Formula; Symmetry; Method; Result
Fr₃FeCl₅; No. 140; r2SCAN+U+rVV10; saturation magnetisation μ_0M_s 0.15 T
ordered ScHf₀.₇₅Zr₀.₂₅; No. 12; DFT (r2SCAN); "saturation magnetisation μ_0M_s 0.073 T; spin polarization at the Fermi level 1 %"
CeCoPH; No. 129; DFT (r2SCAN); "saturation magnetisation μ_0M_s 0.026 T; spin polarization at the Fermi level -29 %"
Ca2NiNb2O8; C2/c; r2SCAN+U; saturation magnetisation μ_0M_s 0.15 T
FeCu₂; No. 139; DFT (r2SCAN); "saturation magnetisation μ_0M_s 0.96 T; spin polarization at the Fermi level -49 %"
NaCu₂CoF₆; No. 1; r2SCAN+U; "saturation magnetisation μ_0M_s 0.39 T; spin polarization at the Fermi level -100 %"
Hf₂CuZn; No. 225; DFT (r2SCAN); "saturation magnetisation μ_0M_s 0.16 T; spin polarization at the Fermi level -73 %"
InGaPaCl₆; No. 163; r2SCAN+rVV10; saturation magnetisation μ_0M_s 0.040 T